Relaxed structures from a DFT study of interstitial N at the threading edge (a-type) dislocation in GaN (P63mc)

They can include metastable forms and reference structures, such as a clean host or a free molecule. Learned potentials proposed many of the starting structures, and made any amorphous part.

The defect in the dipole's cell (Ga340N341, charge -3), relaxed in r2SCAN:
681
Lattice="27.1075 0 -0.0001 1.6682 27.6389 -0.0003 0 0 10.3674" pbc="T T T"
Ga 2.509 0.537 0
Ga 5.91 0.695 0
Ga 9.275 0.694 -0.001
Ga 0.715 3.088 0
Ga 4.136 3.287 0.001
Ga 7.601 3.464 0.001
Ga 18.039 8.438 -0.001
Ga 21.16 8.38 0
Ga 24.292 8.407 0.002
Ga 27.401 8.522 0.004
Ga 14.955 8.575 0
Ga 3.327 8.731 0.004
Ga 11.945 8.781 -0.001
Ga 22.708 11.164 0
Ga 25.765 11.252 0.004
Ga 1.662 11.458 0.002
Ga 4.607 11.758 -0.001
Ga 24.222 13.975 0.002
Ga 27.21 14.188 -0.001
Ga 3.073 14.454 0.002
Ga 6.106 14.617 0.002
Ga 9.178 14.634 0.001
Ga 1.519 17.172 0.002
Ga 4.559 17.34 0.003
Ga 7.642 17.408 0.003
Ga 10.728 17.373 0.001
Ga 21.338 19.485 0.002
Ga 24.064 19.503 0.032
Ga 2.937 20.053 0
Ga 6.062 20.151 0.002
Ga 9.203 20.168 0.001
N 23.329 21.305 0.043
Ga 20.637 22.414 0.031
Ga 19.329 25.186 0.008
N 18.035 8.443 1.949
N 21.16 8.381 1.95
N 14.946 8.588 1.948
N 3.336 8.747 1.944
N 11.932 8.803 1.939
N 6.161 9.154 1.898
N 9.117 9.191 1.892
N 19.644 11.196 1.939
N 22.707 11.167 1.94
N 16.614 11.341 1.94
N 25.76 11.257 1.944
N 1.657 11.466 1.944
N 13.623 11.548 1.94
N 4.589 11.781 1.931
N 10.691 11.825 1.927
N 7.636 11.924 1.925
N 21.184 13.938 1.923
N 24.217 13.976 1.933
N 18.18 14.088 1.928
N 27.207 14.185 1.939
N 15.201 14.306 1.935
N 3.062 14.465 1.94
N 12.226 14.526 1.936
N 6.101 14.628 1.938
N 9.181 14.646 1.937
N 22.704 16.661 1.911
N 19.723 16.805 1.904
N 25.681 16.879 1.925
N 16.768 17.064 1.923
N 1.526 17.176 1.942
N 4.562 17.348 1.943
N 13.774 17.259 1.935
N 7.643 17.414 1.944
N 10.728 17.383 1.941
N 24.144 19.448 1.925
N 21.31 19.512 1.856
N 18.405 19.81 1.898
N 27.02 19.877 1.936
N 15.394 19.987 1.927
N 2.966 20.057 1.941
N 12.319 20.113 1.941
N 6.073 20.152 1.947
N 9.202 20.17 1.946
N 20.479 22.463 1.891
N 25.06 22.499 1.903
N 17.286 22.625 1.924
N 28.255 22.688 1.932
N 4.383 22.831 1.949
N 14.059 22.791 1.942
N 26.295 25.228 1.949
N 19.445 0.145 1.961
N 22.796 0.15 1.964
N 16.046 0.314 1.962
N 26.217 0.326 1.961
N 2.518 0.513 1.963
N 12.654 0.507 1.962
N 5.912 0.68 1.969
N 9.269 0.681 1.968
N 17.819 2.92 1.962
N 21.129 2.87 1.96
N 24.448 2.915 1.963
N 0.722 3.064 1.964
N 14.459 3.074 1.963
N 4.139 3.259 1.97
N 11.055 3.276 1.968
N 7.6 3.459 1.983
N 19.518 5.625 1.958
N 22.768 5.615 1.959
N 16.257 5.714 1.96
N 26.042 5.686 1.962
N 2.264 5.844 1.967
N 12.945 5.882 1.965
N 5.683 6.116 1.979
N 9.534 6.157 1.976
N 24.294 8.408 1.951
N 27.406 8.528 1.951
N 7.614 22.9 1.952
N 10.837 22.886 1.95
N 22.791 24.972 1.967
N 19.28 25.203 1.966
N 2.586 25.421 1.954
N 15.892 25.389 1.952
N 5.936 25.57 1.959
N 9.246 25.62 1.96
N 12.552 25.555 1.957
Ga 19.82 18.672 2.54
Ga 23.687 21.224 2.451
Ga 18.906 21.612 2.543
Ga 19.468 1.988 2.589
Ga 22.789 1.993 2.59
Ga 16.109 2.139 2.592
Ga 26.165 2.151 2.593
Ga 2.464 2.342 2.596
Ga 12.72 2.339 2.594
Ga 5.896 2.531 2.6
Ga 9.301 2.535 2.598
Ga 21.14 4.708 2.592
Ga 17.87 4.759 2.591
Ga 24.416 4.752 2.593
Ga 0.632 4.891 2.596
Ga 14.563 4.904 2.592
Ga 4.025 5.087 2.602
Ga 11.179 5.109 2.598
Ga 7.591 5.317 2.638
Ga 19.579 7.466 2.594
Ga 22.735 7.456 2.595
Ga 25.888 7.523 2.597
Ga 16.442 7.552 2.594
Ga 1.903 7.665 2.6
Ga 13.348 7.703 2.596
Ga 4.931 7.876 2.601
Ga 10.344 7.912 2.596
Ga 21.168 10.221 2.592
Ga 24.257 10.248 2.595
Ga 18.09 10.286 2.592
Ga 15.055 10.434 2.592
Ga 27.323 10.369 2.598
Ga 3.225 10.586 2.596
Ga 12.061 10.643 2.591
Ga 6.144 10.948 2.595
Ga 9.143 10.976 2.593
Ga 19.649 13.034 2.585
Ga 22.708 13.002 2.588
Ga 25.761 13.094 2.595
Ga 16.637 13.188 2.586
Ga 1.654 13.309 2.595
Ga 13.652 13.395 2.588
Ga 4.618 13.596 2.597
Ga 10.678 13.637 2.594
Ga 7.644 13.724 2.596
Ga 21.18 15.768 2.571
Ga 24.235 15.807 2.588
Ga 18.193 15.935 2.576
Ga 27.221 16.023 2.596
Ga 15.224 16.158 2.582
Ga 3.08 16.298 2.596
Ga 6.113 16.449 2.597
Ga 12.225 16.356 2.591
Ga 9.179 16.466 2.595
Ga 22.663 18.484 2.581
Ga 25.661 18.692 2.638
Ga 16.869 18.918 2.569
Ga 1.477 19.019 2.592
Ga 13.835 19.098 2.583
Ga 4.533 19.179 2.595
Ga 7.639 19.243 2.593
Ga 10.751 19.214 2.59
Ga 26.7 21.694 2.594
Ga 15.648 21.814 2.568
Ga 2.789 21.883 2.583
Ga 12.432 21.945 2.581
Ga 6.009 21.983 2.588
Ga 9.223 22.003 2.587
Ga 20.959 24.121 2.593
Ga 24.625 24.248 2.588
Ga 17.55 24.429 2.566
Ga 28.035 24.495 2.579
Ga 14.193 24.618 2.579
Ga 4.287 24.657 2.586
Ga 7.598 24.734 2.588
Ga 10.887 24.721 2.586
Ga 22.782 26.841 2.584
Ga 19.38 27.005 2.591
Ga 26.209 27.042 2.587
Ga 2.514 27.242 2.589
Ga 15.984 27.211 2.585
Ga 5.909 27.406 2.591
Ga 12.601 27.392 2.588
Ga 9.258 27.462 2.591
Ga 7.649 8.441 2.723
N 23.681 21.329 4.335
N 16.45 7.546 4.54
N 19.581 7.464 4.542
N 22.735 7.456 4.543
N 25.884 7.524 4.542
N 1.888 7.659 4.539
N 13.369 7.688 4.535
N 4.901 7.854 4.53
N 10.381 7.884 4.525
N 7.654 8.151 4.517
N 21.168 10.207 4.535
N 24.262 10.234 4.537
N 18.084 10.267 4.534
N 15.047 10.41 4.534
N 27.33 10.353 4.539
N 3.236 10.567 4.536
N 12.052 10.62 4.531
N 6.161 10.903 4.513
N 9.13 10.934 4.51
N 19.639 13.007 4.523
N 22.712 12.979 4.526
N 25.772 13.076 4.533
N 16.618 13.157 4.527
N 1.671 13.288 4.537
N 13.631 13.366 4.531
N 4.636 13.569 4.529
N 10.662 13.61 4.526
N 7.646 13.7 4.524
N 21.173 15.734 4.499
N 24.234 15.793 4.517
N 18.171 15.895 4.513
N 27.226 16.009 4.536
N 15.199 16.123 4.525
N 3.095 16.273 4.535
N 12.207 16.332 4.531
N 6.12 16.43 4.534
N 9.173 16.448 4.533
N 22.651 18.493 4.493
N 19.751 18.603 4.468
N 16.822 18.875 4.51
N 1.482 18.994 4.533
N 13.812 19.076 4.529
N 4.54 19.165 4.539
N 7.639 19.233 4.539
N 10.741 19.201 4.536
N 18.757 21.6 4.5
N 26.729 21.697 4.533
N 15.604 21.813 4.531
N 2.809 21.887 4.541
N 12.416 21.946 4.54
N 6.017 21.987 4.545
N 9.22 22.006 4.544
N 24.616 24.339 4.538
N 17.533 24.472 4.538
N 28.046 24.536 4.544
N 14.182 24.644 4.545
N 4.296 24.683 4.549
N 10.883 24.738 4.549
N 26.219 27.096 4.549
N 19.463 2.018 4.555
N 22.794 2.028 4.554
N 16.111 2.16 4.556
N 26.172 2.193 4.553
N 2.469 2.381 4.559
N 12.717 2.373 4.558
N 5.9 2.559 4.569
N 9.298 2.56 4.568
N 21.14 4.725 4.55
N 17.87 4.776 4.551
N 24.418 4.774 4.551
N 0.631 4.919 4.554
N 14.569 4.921 4.553
N 4.024 5.118 4.564
N 11.183 5.135 4.562
N 7.598 5.329 4.596
N 25.621 18.706 4.556
N 20.999 24.121 4.564
N 7.602 24.752 4.55
N 22.78 26.889 4.557
N 19.389 27.012 4.56
N 2.524 27.287 4.552
N 15.976 27.25 4.551
N 5.916 27.438 4.557
N 12.595 27.422 4.555
N 9.259 27.487 4.557
Ga 19.737 16.833 5.149
Ga 21.258 19.71 5.074
Ga 18.428 19.789 5.132
Ga 20.693 22.114 5.087
Ga 19.446 0.146 5.176
Ga 22.793 0.158 5.174
Ga 16.07 0.303 5.179
Ga 26.206 0.349 5.182
Ga 2.511 0.539 5.184
Ga 12.664 0.526 5.181
Ga 5.911 0.697 5.184
Ga 9.274 0.695 5.183
Ga 17.822 2.929 5.18
Ga 21.128 2.876 5.18
Ga 24.446 2.93 5.181
Ga 0.715 3.089 5.184
Ga 14.47 3.084 5.181
Ga 4.136 3.288 5.185
Ga 11.061 3.301 5.182
Ga 7.601 3.465 5.185
Ga 19.521 5.629 5.181
Ga 22.766 5.622 5.182
Ga 16.266 5.718 5.179
Ga 26.035 5.697 5.182
Ga 2.254 5.858 5.179
Ga 12.958 5.885 5.175
Ga 5.682 6.139 5.176
Ga 9.533 6.183 5.172
Ga 18.039 8.438 5.183
Ga 21.16 8.381 5.183
Ga 24.291 8.409 5.185
Ga 27.399 8.524 5.188
Ga 14.956 8.574 5.183
Ga 3.326 8.732 5.188
Ga 11.945 8.78 5.183
Ga 6.194 9.101 5.168
Ga 9.092 9.136 5.164
Ga 19.643 11.194 5.181
Ga 22.707 11.169 5.183
Ga 16.611 11.33 5.181
Ga 25.761 11.259 5.187
Ga 1.661 11.458 5.188
Ga 13.62 11.528 5.181
Ga 4.606 11.758 5.183
Ga 10.676 11.8 5.18
Ga 7.637 11.903 5.181
Ga 21.183 13.951 5.174
Ga 24.211 13.996 5.18
Ga 18.179 14.086 5.172
Ga 27.206 14.191 5.188
Ga 15.196 14.289 5.176
Ga 3.071 14.452 5.187
Ga 12.217 14.508 5.182
Ga 6.105 14.616 5.186
Ga 9.177 14.633 5.185
Ga 22.677 16.731 5.151
Ga 25.646 16.912 5.201
Ga 16.775 17.049 5.164
Ga 1.516 17.17 5.185
Ga 13.775 17.244 5.177
Ga 4.557 17.339 5.188
Ga 7.64 17.407 5.187
Ga 10.725 17.373 5.184
Ga 24.013 19.663 5.171
Ga 26.978 19.885 5.184
Ga 15.41 19.978 5.168
Ga 2.939 20.054 5.186
Ga 12.325 20.107 5.18
Ga 6.062 20.151 5.187
Ga 9.201 20.169 5.185
Ga 24.911 22.458 5.176
Ga 17.309 22.628 5.153
Ga 28.222 22.694 5.188
Ga 4.37 22.84 5.183
Ga 14.069 22.797 5.173
Ga 7.611 22.908 5.183
Ga 10.841 22.893 5.18
Ga 22.781 24.966 5.165
Ga 19.345 25.117 5.164
Ga 26.265 25.238 5.186
Ga 2.568 25.442 5.18
Ga 15.917 25.401 5.172
Ga 5.929 25.587 5.182
Ga 9.248 25.634 5.182
Ga 12.562 25.568 5.178
N 21.291 19.464 7.049
N 19.445 0.142 7.147
N 22.796 0.156 7.144
N 16.057 0.294 7.144
N 26.221 0.336 7.145
N 2.518 0.514 7.147
N 12.657 0.503 7.146
N 17.819 2.918 7.145
N 21.127 2.87 7.144
N 24.449 2.917 7.146
N 0.724 3.068 7.148
N 14.462 3.067 7.147
N 19.517 5.625 7.142
N 22.767 5.616 7.142
N 16.257 5.713 7.144
N 26.043 5.688 7.145
N 12.946 5.879 7.148
N 18.034 8.443 7.133
N 21.16 8.381 7.133
N 24.294 8.409 7.135
N 27.406 8.531 7.135
N 14.946 8.588 7.132
N 3.334 8.751 7.129
N 11.932 8.802 7.123
N 6.16 9.156 7.081
N 9.117 9.191 7.076
N 19.643 11.195 7.122
N 22.706 11.167 7.124
N 16.614 11.342 7.124
N 25.759 11.261 7.127
N 1.652 11.477 7.129
N 13.623 11.548 7.124
N 4.587 11.783 7.114
N 10.691 11.826 7.111
N 7.635 11.925 7.108
N 21.181 13.935 7.106
N 24.215 13.978 7.113
N 18.181 14.089 7.112
N 27.193 14.214 7.127
N 15.202 14.308 7.119
N 3.057 14.471 7.124
N 12.226 14.527 7.12
N 6.098 14.629 7.122
N 9.181 14.646 7.121
N 22.695 16.632 7.067
N 19.728 16.807 7.084
N 25.632 16.947 7.13
N 16.771 17.066 7.107
N 1.513 17.188 7.124
N 4.555 17.348 7.127
N 13.775 17.26 7.119
N 7.64 17.414 7.128
N 10.727 17.383 7.125
N 23.962 19.706 7.109
N 18.412 19.807 7.078
N 26.987 19.9 7.116
N 15.398 19.99 7.111
N 2.946 20.055 7.128
N 12.32 20.113 7.125
N 6.065 20.151 7.131
N 9.2 20.17 7.131
N 20.686 22.36 7.122
N 25.001 22.525 7.074
N 17.329 22.622 7.117
N 28.239 22.685 7.137
N 4.378 22.828 7.137
N 14.072 22.79 7.13
N 7.614 22.899 7.138
N 10.841 22.885 7.136
N 22.781 24.988 7.142
N 19.309 25.149 7.134
N 26.303 25.254 7.142
N 2.586 25.423 7.139
N 15.901 25.381 7.136
N 5.935 25.569 7.143
N 9.247 25.619 7.144
N 12.555 25.553 7.141
N 5.913 0.68 7.153
N 9.27 0.68 7.152
N 4.14 3.26 7.153
N 11.056 3.274 7.152
N 7.6 3.459 7.167
N 2.265 5.847 7.151
N 5.683 6.117 7.162
N 9.535 6.157 7.16
Ga 22.715 18.418 7.708
Ga 19.781 18.636 7.73
Ga 25.519 18.84 7.746
Ga 22.084 21.072 7.705
Ga 18.911 21.596 7.722
Ga 26.583 21.719 7.728
Ga 20.991 24.165 7.75
Ga 24.606 24.22 7.738
Ga 19.466 1.987 7.772
Ga 22.789 1.997 7.771
Ga 16.113 2.128 7.773
Ga 26.168 2.157 7.776
Ga 2.464 2.343 7.78
Ga 12.722 2.337 7.778
Ga 5.896 2.531 7.783
Ga 9.301 2.534 7.782
Ga 21.139 4.708 7.775
Ga 17.869 4.758 7.775
Ga 24.416 4.754 7.776
Ga 0.633 4.894 7.779
Ga 14.564 4.9 7.775
Ga 4.026 5.088 7.786
Ga 11.18 5.108 7.782
Ga 7.592 5.317 7.822
Ga 19.579 7.466 7.777
Ga 22.735 7.456 7.778
Ga 25.889 7.525 7.78
Ga 16.442 7.552 7.778
Ga 1.903 7.667 7.783
Ga 13.349 7.701 7.779
Ga 4.93 7.878 7.784
Ga 10.344 7.911 7.78
Ga 21.168 10.221 7.776
Ga 24.257 10.249 7.779
Ga 18.09 10.284 7.776
Ga 15.054 10.434 7.776
Ga 27.321 10.372 7.781
Ga 3.221 10.593 7.78
Ga 12.061 10.643 7.775
Ga 6.142 10.95 7.779
Ga 9.143 10.977 7.776
Ga 19.647 13.03 7.768
Ga 22.708 13.001 7.77
Ga 25.759 13.098 7.776
Ga 16.636 13.188 7.77
Ga 1.642 13.325 7.778
Ga 13.652 13.396 7.772
Ga 4.613 13.599 7.781
Ga 10.677 13.638 7.777
Ga 7.642 13.725 7.779
Ga 21.176 15.757 7.756
Ga 24.232 15.802 7.769
Ga 18.192 15.932 7.756
Ga 27.188 16.069 7.775
Ga 15.225 16.159 7.765
Ga 3.067 16.305 7.779
Ga 12.225 16.357 7.774
Ga 6.108 16.45 7.78
Ga 9.178 16.467 7.778
Ga 16.865 18.92 7.752
Ga 1.435 19.031 7.774
Ga 13.836 19.099 7.767
Ga 4.519 19.181 7.776
Ga 7.635 19.244 7.777
Ga 10.75 19.215 7.774
Ga 15.663 21.811 7.753
Ga 2.77 21.883 7.767
Ga 12.438 21.944 7.767
Ga 6.005 21.982 7.772
Ga 9.224 22.003 7.772
Ga 17.555 24.431 7.758
Ga 28.024 24.496 7.757
Ga 14.196 24.617 7.764
Ga 4.283 24.656 7.768
Ga 7.598 24.733 7.772
Ga 10.888 24.72 7.77
Ga 22.789 26.85 7.762
Ga 19.39 26.982 7.763
Ga 26.211 27.054 7.77
Ga 2.513 27.243 7.772
Ga 15.986 27.206 7.77
Ga 5.909 27.405 7.775
Ga 12.602 27.391 7.772
Ga 9.259 27.461 7.775
Ga 7.648 8.442 7.907
N 22.726 18.399 9.631
N 19.463 2.028 9.737
N 22.797 2.037 9.737
N 16.106 2.171 9.736
N 26.171 2.192 9.738
N 2.468 2.379 9.743
N 12.716 2.373 9.742
N 21.141 4.728 9.734
N 17.869 4.779 9.734
N 24.419 4.777 9.735
N 0.631 4.918 9.738
N 14.567 4.925 9.735
N 4.024 5.117 9.748
N 11.183 5.135 9.745
N 16.449 7.547 9.723
N 19.581 7.465 9.725
N 22.735 7.456 9.726
N 25.885 7.523 9.726
N 1.889 7.658 9.722
N 13.368 7.69 9.719
N 4.901 7.853 9.713
N 10.381 7.884 9.709
N 7.654 8.151 9.7
N 21.167 10.206 9.718
N 24.264 10.232 9.721
N 18.083 10.267 9.718
N 15.047 10.412 9.718
N 27.334 10.35 9.722
N 3.237 10.567 9.719
N 12.053 10.621 9.715
N 6.161 10.904 9.697
N 9.131 10.935 9.693
N 19.638 13.005 9.706
N 22.714 12.974 9.709
N 25.78 13.066 9.714
N 16.62 13.16 9.71
N 1.674 13.288 9.718
N 13.633 13.368 9.714
N 4.637 13.569 9.713
N 10.663 13.611 9.709
N 7.647 13.7 9.708
N 21.178 15.726 9.686
N 24.253 15.763 9.7
N 18.178 15.901 9.692
N 27.236 16.008 9.712
N 15.206 16.127 9.708
N 3.096 16.276 9.718
N 12.211 16.334 9.714
N 6.122 16.431 9.717
N 9.175 16.449 9.716
N 19.782 18.607 9.652
N 25.638 18.709 9.678
N 16.854 18.885 9.694
N 1.475 19.001 9.718
N 13.827 19.079 9.713
N 4.537 19.167 9.721
N 7.64 19.234 9.723
N 10.746 19.202 9.72
N 22.056 21.258 9.653
N 18.89 21.599 9.682
N 26.624 21.694 9.707
N 15.65 21.811 9.712
N 2.778 21.885 9.727
N 12.432 21.945 9.724
N 6.008 21.987 9.729
N 9.223 22.006 9.728
N 20.987 24.27 9.721
N 24.588 24.322 9.716
N 17.548 24.471 9.724
N 28.032 24.531 9.727
N 14.189 24.64 9.728
N 4.29 24.681 9.732
N 10.886 24.737 9.732
N 7.6 24.751 9.734
N 22.79 26.915 9.739
N 19.378 27.047 9.731
N 26.213 27.096 9.736
N 15.977 27.248 9.734
N 2.52 27.282 9.736
N 5.914 27.436 9.74
N 12.596 27.419 9.739
N 9.259 27.485 9.741
N 5.9 2.557 9.753
N 9.298 2.559 9.752
N 7.598 5.329 9.78
Ga 9.092 9.137 10.348
Ga 19.742 16.818 10.349
Ga 18.462 19.79 10.342
Ga 24.87 22.481 10.325
Ga 17.363 22.62 10.347
Ga 28.178 22.686 10.346
Ga 19.444 0.16 10.359
Ga 22.795 0.172 10.362
Ga 16.063 0.32 10.364
Ga 26.205 0.347 10.366
Ga 12.664 0.525 10.365
Ga 17.82 2.934 10.363
Ga 21.129 2.881 10.363
Ga 24.447 2.934 10.365
Ga 14.467 3.09 10.364
Ga 11.06 3.301 10.365
Ga 19.521 5.631 10.364
Ga 22.767 5.623 10.365
Ga 16.265 5.719 10.362
Ga 26.036 5.698 10.365
Ga 2.254 5.857 10.363
Ga 12.957 5.888 10.358
Ga 5.682 6.139 10.36
Ga 9.533 6.184 10.356
Ga 6.194 9.101 10.352
Ga 19.642 11.192 10.365
Ga 16.612 11.331 10.364
Ga 13.62 11.53 10.364
Ga 10.677 11.801 10.364
Ga 7.638 11.903 10.364
Ga 21.183 13.94 10.36
Ga 18.18 14.087 10.358
Ga 15.198 14.292 10.36
Ga 12.218 14.509 10.366
Ga 22.702 16.672 10.364
Ga 25.66 16.903 10.357
Ga 16.781 17.053 10.351
Ga 13.779 17.245 10.362
Ga 26.971 19.881 10.364
Ga 15.428 19.976 10.356
Ga 12.334 20.107 10.364
Ga 4.355 22.838 10.363
Ga 14.093 22.793 10.356
Ga 7.608 22.907 10.366
Ga 10.849 22.891 10.363
Ga 22.774 25.016 10.361
Ga 26.258 25.238 10.354
Ga 2.562 25.437 10.362
Ga 15.921 25.397 10.36
Ga 5.926 25.585 10.365
Ga 9.248 25.632 10.365
Ga 12.565 25.565 10.362
